Simulation summary

compound	symmetry	case	method	WF [eV]
orthorhombic VTiC2	Pmmn, No. 59	(0 1 0) facet	r2SCAN	4.09
ScAuSi	F-43m	(110) surface	r2SCAN	3.47
cubic Ru2MoTi	Fm-3m, No. 225	(1 1 0) facet	PBEsol	4.59
monoclinic Pt7Ni3	C2/m, No. 12	(3 1 0) facet	r2SCAN	5.18
trigonal SnTe2	P-3m1, No. 164	(0001) facet	r2SCAN+rVV10	5.38
monoclinic ReZr8	C2/m, No. 12	(3 1 0) facet	r2SCAN	4.02
orthorhombic AlK6As2	Ibam, No. 72	(1 1 0) facet	r2SCAN	2.38
tetragonal ZnPdMg2Ge2	P-4m2, No. 115	(0 0 1) facet	r2SCAN	4.05
orthorhombic Al3Hf2	Fdd2, No. 43	(1 2 0) facet	r2SCAN	4.32
BaLa2Mn3Sn3	P4/nmm	(001) surface	r2SCAN	1.75
tetragonal Ni2PaDyB8	I4/mmm, No. 139	(1 1 1) facet, spin-restricted	r2SCAN	4.08
cubic WV2Ti	Fm-3m, No. 225	(2 1 0) facet	r2SCAN	3.79
trigonal Zr2CaN3	P-3m1, No. 164	(0001) facet	r2SCAN	3.25
tetragonal GaSc4S3	I4/mmm, No. 139	(1 0 0) facet	r2SCAN	3.45
rhombohedral Zn15Mg2Ca2	R-3m, No. 166	(10-11) facet	r2SCAN	3.76
orthorhombic YGe2Si	Cmcm, No. 63	(1 3 1) facet	r2SCAN+rVV10	4.04
cubic InNiSc2	Fm-3m, No. 225	(1 1 0) facet, spin-restricted	PBEsol	3.81
orthorhombic NiTbSi2	Cmcm, No. 63	(1 0 0) facet, spin-restricted	r2SCAN	4.17
TaIr	Pmma	(011) surface	r2SCAN	4.62
FeIn	P4/mmm	(110) surface	r2SCAN	4.23
orthorhombic V3TaB6	Amm2, No. 38	(1 1 0) facet	r2SCAN	4.52
tetragonal Pt2BaS3	P4_12_12, No. 92	(1 0 3) facet	r2SCAN	4.61
tetragonal Re4PrB4	P4_2/n, No. 86	(1 3 0) facet	r2SCAN	4.31
CsPrCuTe3	Cmcm	(132) surface	r2SCAN+rVV10	4.57